Simulation summary

amorphous Ga2O3, O atom (neighbours Ga at 1.88 Å (which has 5 O), Ga at 1.92 Å (5 O), Ga at 1.96 Å (5 O)), defect-free, quenched sample 4, 1 eV broadening, energy scale calibrated to ZnO's measured peak
functional: r2SCAN with half a core hole
remark: such values missed their lab check; a learned potential made the glass
onset energy of the oxygen K-edge NEXAFS spectrum at the 0.25 Mb level: 532.50 eV
center of gravity of the O K-edge absorption from 528 to 548 eV: 539.36 eV
1st peak energy in O K-XANES (of 3 peaks): 534.3 eV
O K-edge absorption peak energy (2nd of 3 peaks): 536.7 eV
oxygen K-edge NEXAFS peak position (3rd peak out of 3): 540.7 eV

low-density non-crystalline InGaZnO<sub>4</sub> (mass density 4.75 g/cm³), O atom (neighbours Ga at 1.84 Å (which has 4 O), Zn at 1.88 Å (3 O), Ga at 1.98 Å (3 O); 3.1 Å from the defect) at an O vacancy (charge 0; the missing O was bonded to 1 Ga and 2 Zn; nearest metals Ga at 1.5 Å, Zn at 1.7 Å, Zn at 2.8 Å, In at 3.1 Å and Ga at 3.6 Å), 1 eV broadening applied, energy calibrant: measured ZnO peak
functional: LAK with a full core hole on r2SCAN geometries
remark: such values missed their lab check; a learned potential made the glass
onset energy of the oxygen K-edge NEXAFS spectrum at the 0.25 Mb level: 531.72 eV
center of gravity of the O K-edge absorption from 528 to 548 eV: 538.24 eV
1st peak energy in O K-XANES (of 3 peaks): 533.7 eV
O K-edge absorption peak energy (2nd of 3 peaks): 537.3 eV
oxygen K-edge NEXAFS peak position (3rd peak out of 3): 540.2 eV

amorphous In<sub>2</sub>O<sub>3</sub>, O atom (neighbours In at 2.04 Å (which has 5 O), In at 2.06 Å (6 O), In at 2.06 Å (5 O)), non-defective cell, melt-quench realization 2, spectrum broadened by 1 eV, photon energies calibrated using the experimental ZnO peak
functional: r2SCAN with a full core hole
remark: such values missed their lab check; a learned potential made the glass
onset energy of the oxygen K-edge NEXAFS spectrum at the 0.25 Mb level: 531.41 eV
center of gravity of the O K-edge absorption from 528 to 548 eV: 538.17 eV
1st peak energy in O K-XANES (of 3 peaks): 533.0 eV
O K-edge absorption peak energy (2nd of 3 peaks): 535.8 eV
oxygen K-edge NEXAFS peak position (3rd peak out of 3): 537.4 eV

amorphous indium gallium zinc oxide with an atomic ratio of In:Ga:Zn = 1:2:1, O atom (neighbours Ga at 1.79 Å (which has 4 O), In at 2.10 Å (5 O), In at 2.20 Å (6 O)), non-defective cell, melt-quench realization 1, spectrum broadened by 1 eV, photon energies calibrated using the experimental ZnO peak
functional: r2SCAN with a full core hole
remark: such values missed their lab check; a learned potential made the glass
onset energy of the oxygen K-edge NEXAFS spectrum at the 0.25 Mb level: 531.31 eV
center of gravity of the O K-edge absorption from 528 to 548 eV: 538.76 eV
1st peak energy in O K-XANES (of 2 peaks): 534.2 eV
O K-edge absorption peak energy (2nd of 2 peaks): 540.1 eV

amorphous indium gallium zinc oxide with an atomic ratio of In:Ga:Zn = 2:1:2, O atom (neighbours Zn at 1.85 Å (which has 4 O), Zn at 1.90 Å (4 O), In at 2.11 Å (5 O)), non-defective cell, melt-quench realization 4, spectrum broadened by 1 eV, photon energies calibrated using the experimental ZnO peak
functional: r2SCAN with a full core hole
remark: such values missed their lab check; a learned potential made the glass
onset energy of the oxygen K-edge NEXAFS spectrum at the 0.25 Mb level: 531.50 eV
center of gravity of the O K-edge absorption from 528 to 548 eV: 538.42 eV
1st peak energy in O K-XANES (of 3 peaks): 534.6 eV
O K-edge absorption peak energy (2nd of 3 peaks): 537.4 eV
oxygen K-edge NEXAFS peak position (3rd peak out of 3): 541.3 eV

amorphous In-Ga-Zn oxide (In:Ga:Zn = 10:1:1), hydroxyl's O at interstitial H (charge +1)
functional: LAK with a full core hole on r2SCAN geometries
remark: such values missed their lab check; a learned potential made the glass; some sites aren't minima in HSE06; some sites include a lasting rearrangement of the glass
photon energy at which the O K-edge absorption cross-section rises to 0.25 Mb (mean of 15 sites, 1 eV broadening, calibrated on the experimental ZnO peak): 533.35 eV
onset energy E<sub>onset</sub> of the O K absorption edge at 0.25 Mb (smallest of 15 site values, 1 eV broadening, calibrated against the measured ZnO peak): 532.86 eV
O K-edge XANES onset energy (maximum across 15 sites, 0.25 Mb cross-section criterion, 1 eV broadening, energy scale aligned with the measured ZnO peak): 533.80 eV
SD (1σ) of the O K-edge XANES onset energy over 15 sites: 0.28 eV
mean O K-edge NEXAFS onset of the 4 sites having 2 In as bonded neighbours (threshold of 0.25 Mb, spectra broadened by 1 eV and calibrated to the experimental peak of ZnO): 533.26 eV
mean O K-edge absorption threshold energy over the 4 sites coordinated to 2 In and 1 Zn (defined at 0.25 Mb, 1 eV broadening, energy axis calibrated on the measured ZnO peak): 533.55 eV

amorphous indium gallium zinc oxide with an atomic ratio of In:Ga:Zn = 3:1:2, O atom (neighbours Ga at 1.87 Å (which has 4 O), Zn at 1.98 Å (4 O), Zn at 1.99 Å (4 O), In at 2.54 Å (4 O); 3.35 Å from the defect) at an O vacancy (charge 0; the missing O was bonded to 2 In and 1 Ga; nearest metals Ga at 1.5 Å, In at 1.8 Å, In at 2.5 Å, Ga at 3.4 Å and Zn at 3.5 Å), 1 eV broadening applied, energy calibrant: measured ZnO peak
functional: LAK with a full core hole on r2SCAN geometries
remark: such values missed their lab check; a learned potential made the glass
onset energy of the oxygen K-edge NEXAFS spectrum at the 0.25 Mb level: 531.72 eV
center of gravity of the O K-edge absorption from 528 to 548 eV: 538.21 eV
1st peak energy in O K-XANES (of 3 peaks): 534.9 eV
O K-edge absorption peak energy (2nd of 3 peaks): 536.2 eV
oxygen K-edge NEXAFS peak position (3rd peak out of 3): 544.7 eV

amorphous In-Zn oxide (In:Zn = 1:3), O atom (neighbours Zn at 1.93 Å (which has 4 O), Zn at 1.98 Å (4 O), Zn at 2.05 Å (4 O), In at 2.22 Å (6 O); 2.14 Å from the defect) at an O vacancy (charge +2; the missing O was bonded to 3 In and 1 Zn; nearest metals Zn at 1.7 Å, In at 2.6 Å, In at 2.7 Å, In at 2.8 Å and Zn at 3.2 Å), 1 eV broadening, energy scale calibrated to ZnO's measured peak
functional: r2SCAN with a full core hole
remark: such values missed their lab check; a learned potential made the glass; includes a lasting rearrangement of the glass
onset energy of the oxygen K-edge NEXAFS spectrum at the 0.25 Mb level: 531.64 eV
center of gravity of the O K-edge absorption from 528 to 548 eV: 538.73 eV
1st peak energy in O K-XANES (of 2 peaks): 534.1 eV
O K-edge absorption peak energy (2nd of 2 peaks): 541.7 eV

amorphous In-Ga-Zn oxide (In:Ga:Zn = 1:1:4), O atom (neighbours Zn at 1.92 Å (which has 4 O), Zn at 2.00 Å (4 O), Zn at 2.01 Å (4 O), Zn at 2.05 Å (4 O); 2.42 Å from the defect) at an O vacancy (charge +2; the missing O was bonded to 1 Ga and 3 Zn; nearest metals Zn at 2.2 Å, Zn at 2.4 Å, Ga at 2.4 Å, Zn at 2.6 Å and Ga at 3.1 Å), 1 eV broadening, energy scale calibrated to ZnO's measured peak
functional: r2SCAN with half a core hole
remark: such values missed their lab check; a learned potential made the glass
onset energy of the oxygen K-edge NEXAFS spectrum at the 0.25 Mb level: 532.11 eV
center of gravity of the O K-edge absorption from 528 to 548 eV: 538.75 eV
1st peak energy in O K-XANES (of 5 peaks): 534.8 eV
O K-edge absorption peak energy (2nd of 5 peaks): 536.4 eV
oxygen K-edge NEXAFS peak position (3rd peak out of 5): 538.6 eV
position of the 4th of 5 absorption peaks at the O K edge: 542.2 eV

amorphous indium gallium zinc oxide with an atomic ratio of In:Ga:Zn = 1:1:2, O atom (neighbours Ga at 1.86 Å (which has 4 O), Zn at 1.93 Å (4 O), Zn at 1.98 Å (4 O), Zn at 2.27 Å (4 O); 2.73 Å from the defect) at an O vacancy (charge 0; the missing O was bonded to 1 Ga and 2 Zn; nearest metals Ga at 1.5 Å, Zn at 1.6 Å, Zn at 1.7 Å, Zn at 3.2 Å and Ga at 3.3 Å), 1 eV broadening applied, energy calibrant: measured ZnO peak
functional: r2SCAN with half a core hole
remark: such values missed their lab check; a learned potential made the glass
onset energy of the oxygen K-edge NEXAFS spectrum at the 0.25 Mb level: 532.62 eV
center of gravity of the O K-edge absorption from 528 to 548 eV: 538.84 eV
1st peak energy in O K-XANES (of 4 peaks): 536.1 eV
O K-edge absorption peak energy (2nd of 4 peaks): 537.9 eV
oxygen K-edge NEXAFS peak position (3rd peak out of 4): 544.0 eV
position of the 4th of 4 absorption peaks at the O K edge: 547.3 eV

amorphous indium gallium zinc oxide with an atomic ratio of In:Ga:Zn = 2:2:1, O atom (neighbours Ga at 1.88 Å (which has 5 O), In at 2.09 Å (5 O), In at 2.23 Å (6 O)), non-defective cell, melt-quench realization 1, spectrum broadened by 1 eV, photon energies calibrated using the experimental ZnO peak
functional: LAK with a full core hole on r2SCAN geometries
remark: such values missed their lab check; a learned potential made the glass
onset energy of the oxygen K-edge NEXAFS spectrum at the 0.25 Mb level: 531.57 eV
center of gravity of the O K-edge absorption from 528 to 548 eV: 538.48 eV
1st peak energy in O K-XANES (of 2 peaks): 534.3 eV
O K-edge absorption peak energy (2nd of 2 peaks): 536.1 eV

amorphous In-Zn oxide (In:Zn = 1:1), O atom (neighbours In at 2.06 Å (which has 5 O), In at 2.14 Å (5 O), In at 2.19 Å (6 O); 3.16 Å from the defect) at an O vacancy (charge 0; the missing O was bonded to 3 In and 1 Zn; nearest metals In at 2.0 Å, In at 2.4 Å, Zn at 2.6 Å, In at 2.8 Å and Zn at 3.4 Å), 1 eV broadening, energy scale calibrated to ZnO's measured peak
functional: LAK with a full core hole on r2SCAN geometries
remark: such values missed their lab check; a learned potential made the glass
onset energy of the oxygen K-edge NEXAFS spectrum at the 0.25 Mb level: 530.78 eV
center of gravity of the O K-edge absorption from 528 to 548 eV: 537.94 eV
1st peak energy in O K-XANES (of 3 peaks): 533.7 eV
O K-edge absorption peak energy (2nd of 3 peaks): 537.9 eV
oxygen K-edge NEXAFS peak position (3rd peak out of 3): 543.0 eV

amorphous In-Ga oxide (In:Ga = 1:1), O atom (neighbours Ga at 1.86 Å (which has 5 O), Ga at 1.86 Å (4 O), In at 2.26 Å (6 O), In at 2.53 Å (7 O)), defect-free, quenched sample 4, 1 eV broadening, energy scale calibrated to ZnO's measured peak
functional: r2SCAN with half a core hole
remark: such values missed their lab check; a learned potential made the glass
onset energy of the oxygen K-edge NEXAFS spectrum at the 0.25 Mb level: 532.50 eV
center of gravity of the O K-edge absorption from 528 to 548 eV: 539.08 eV
1st peak energy in O K-XANES (of 4 peaks): 535.0 eV
O K-edge absorption peak energy (2nd of 4 peaks): 537.3 eV
oxygen K-edge NEXAFS peak position (3rd peak out of 4): 541.2 eV
position of the 4th of 4 absorption peaks at the O K edge: 546.7 eV

amorphous indium gallium zinc oxide with an atomic ratio of In:Ga:Zn = 4:2:3, O atom (neighbours Ga at 1.81 Å (which has 4 O), Zn at 2.05 Å (4 O), In at 2.14 Å (6 O)), non-defective cell, melt-quench realization 4, spectrum broadened by 1 eV, photon energies calibrated using the experimental ZnO peak
functional: LAK with a full core hole on r2SCAN geometries
remark: such values missed their lab check; a learned potential made the glass
onset energy of the oxygen K-edge NEXAFS spectrum at the 0.25 Mb level: 531.85 eV
center of gravity of the O K-edge absorption from 528 to 548 eV: 538.35 eV
1st peak energy in O K-XANES (of 4 peaks): 534.1 eV
O K-edge absorption peak energy (2nd of 4 peaks): 536.6 eV
oxygen K-edge NEXAFS peak position (3rd peak out of 4): 540.9 eV
position of the 4th of 4 absorption peaks at the O K edge: 543.4 eV

amorphous In-Ga-Zn oxide (In:Ga:Zn = 1:3:6), O atom (neighbours Ga at 1.87 Å (which has 4 O), Zn at 1.94 Å (4 O), In at 2.12 Å (5 O)), defect-free, quenched sample 1, 1 eV broadening, energy scale calibrated to ZnO's measured peak
functional: LAK with a full core hole on r2SCAN geometries
remark: such values missed their lab check; a learned potential made the glass
onset energy of the oxygen K-edge NEXAFS spectrum at the 0.25 Mb level: 531.50 eV
center of gravity of the O K-edge absorption from 528 to 548 eV: 538.73 eV
1st peak energy in O K-XANES (of 3 peaks): 533.7 eV
O K-edge absorption peak energy (2nd of 3 peaks): 538.9 eV
oxygen K-edge NEXAFS peak position (3rd peak out of 3): 543.9 eV

amorphous indium gallium zinc oxide with an atomic ratio of In:Ga:Zn = 5:1:6, O atom (neighbours Zn at 1.98 Å (which has 5 O), Zn at 1.99 Å (5 O), Zn at 2.00 Å (5 O), In at 2.12 Å (5 O)), non-defective cell, melt-quench realization 4, spectrum broadened by 1 eV, photon energies calibrated using the experimental ZnO peak
functional: r2SCAN with a full core hole
remark: such values missed their lab check; a learned potential made the glass
onset energy of the oxygen K-edge NEXAFS spectrum at the 0.25 Mb level: 532.17 eV
center of gravity of the O K-edge absorption from 528 to 548 eV: 538.74 eV
1st peak energy in O K-XANES (of 3 peaks): 535.8 eV
O K-edge absorption peak energy (2nd of 3 peaks): 544.6 eV
oxygen K-edge NEXAFS peak position (3rd peak out of 3): 546.9 eV

amorphous indium gallium zinc oxide with an atomic ratio of In:Ga:Zn = 1:3:2, O atom (neighbours Ga at 1.85 Å (which has 4 O), Ga at 1.86 Å (4 O), In at 2.15 Å (5 O)), non-defective cell, melt-quench realization 3, spectrum broadened by 1 eV, photon energies calibrated using the experimental ZnO peak
functional: r2SCAN with a full core hole
remark: such values missed their lab check; a learned potential made the glass
onset energy of the oxygen K-edge NEXAFS spectrum at the 0.25 Mb level: 532.81 eV
center of gravity of the O K-edge absorption from 528 to 548 eV: 538.77 eV
1st peak energy in O K-XANES (of 2 peaks): 535.2 eV
O K-edge absorption peak energy (2nd of 2 peaks): 538.0 eV

amorphous In-Ga-Zn oxide (In:Ga:Zn = 5:1:3), O atom (neighbours Ga at 1.83 Å (which has 4 O), Zn at 1.96 Å (4 O), In at 2.19 Å (6 O), In at 2.40 Å (6 O)), defect-free, quenched sample 1, 1 eV broadening, energy scale calibrated to ZnO's measured peak
functional: LAK with a full core hole on r2SCAN geometries
remark: such values missed their lab check; a learned potential made the glass
onset energy of the oxygen K-edge NEXAFS spectrum at the 0.25 Mb level: 532.47 eV
center of gravity of the O K-edge absorption from 528 to 548 eV: 538.56 eV
1st peak energy in O K-XANES (of 4 peaks): 534.0 eV
O K-edge absorption peak energy (2nd of 4 peaks): 536.6 eV
oxygen K-edge NEXAFS peak position (3rd peak out of 4): 539.6 eV
position of the 4th of 4 absorption peaks at the O K edge: 546.6 eV

amorphous indium gallium zinc oxide with an atomic ratio of In:Ga:Zn = 2:1:1, O atom (of a hydroxyl; neighbours In at 2.20 Å (which has 5 O), In at 2.27 Å (6 O), In at 2.42 Å (6 O); H at 0.970 Å; 0.97 Å from the defect) at interstitial H (charge +1; as a hydroxyl; nearest metals In at 2.6 Å, In at 2.7 Å, In at 2.7 Å, Zn at 2.8 Å and Ga at 3.2 Å), 1 eV broadening applied, energy calibrant: measured ZnO peak
functional: LAK with a full core hole on r2SCAN geometries
remark: such values missed their lab check; a learned potential made the glass
onset energy of the oxygen K-edge NEXAFS spectrum at the 0.25 Mb level: 532.90 eV
center of gravity of the O K-edge absorption from 528 to 548 eV: 539.12 eV
1st peak energy in O K-XANES (of 2 peaks): 534.4 eV
O K-edge absorption peak energy (2nd of 2 peaks): 537.9 eV

amorphous In-Ga-Zn oxide (In:Ga:Zn = 3:1:1), O atom (neighbours Ga at 1.88 Å (which has 4 O), In at 2.13 Å (5 O), In at 2.20 Å (5 O), In at 2.59 Å (4 O); 2.74 Å from the defect) at an O vacancy (charge 0; the missing O was bonded to 2 In and 1 Zn; nearest metals In at 2.0 Å, Zn at 2.1 Å, In at 2.6 Å, In at 2.7 Å and Ga at 3.4 Å), 1 eV broadening, energy scale calibrated to ZnO's measured peak
functional: LAK with a full core hole on r2SCAN geometries
remark: such values missed their lab check; a learned potential made the glass; it may ionize in a larger cell
onset energy of the oxygen K-edge NEXAFS spectrum at the 0.25 Mb level: 531.61 eV
center of gravity of the O K-edge absorption from 528 to 548 eV: 538.02 eV
1st peak energy in O K-XANES (of 3 peaks): 534.6 eV
O K-edge absorption peak energy (2nd of 3 peaks): 538.2 eV
oxygen K-edge NEXAFS peak position (3rd peak out of 3): 545.6 eV

amorphous indium gallium zinc oxide with an atomic ratio of In:Ga:Zn = 4:1:1, O atom (neighbours Ga at 1.97 Å (which has 5 O), Zn at 2.12 Å (5 O), In at 2.19 Å (5 O), In at 2.23 Å (6 O)), non-defective cell, melt-quench realization 4, spectrum broadened by 1 eV, photon energies calibrated using the experimental ZnO peak
functional: LAK with a full core hole on r2SCAN geometries
remark: such values missed their lab check; a learned potential made the glass
onset energy of the oxygen K-edge NEXAFS spectrum at the 0.25 Mb level: 531.54 eV
center of gravity of the O K-edge absorption from 528 to 548 eV: 538.40 eV
1st peak energy in O K-XANES (of 4 peaks): 532.9 eV
O K-edge absorption peak energy (2nd of 4 peaks): 535.8 eV
oxygen K-edge NEXAFS peak position (3rd peak out of 4): 538.8 eV
position of the 4th of 4 absorption peaks at the O K edge: 544.6 eV

amorphous indium gallium oxide with an atomic In:Ga ratio of 3:1, O atom (neighbours In at 2.13 Å (which has 6 O), In at 2.16 Å (6 O), In at 2.16 Å (6 O), In at 2.18 Å (6 O)), non-defective cell, melt-quench realization 1, spectrum broadened by 1 eV, photon energies calibrated using the experimental ZnO peak
functional: LAK with a full core hole on r2SCAN geometries
remark: such values missed their lab check; a learned potential made the glass
onset energy of the oxygen K-edge NEXAFS spectrum at the 0.25 Mb level: 532.36 eV
center of gravity of the O K-edge absorption from 528 to 548 eV: 538.27 eV
1st peak energy in O K-XANES (of 2 peaks): 534.4 eV
O K-edge absorption peak energy (2nd of 2 peaks): 538.6 eV